Computed values

Within DD-PBE0 on HSE06 geometries, a Vac_Hf center in baddeleyite-type hafnium oxide (spin-1/2 center with charge -3 and roughly C1 symmetry) (remark: this charge is never the stable one) is found to have an integrated spin density summed over all Hf sites of -0.02 electrons and an integrated spin density summed over all O sites of 1.02 electrons.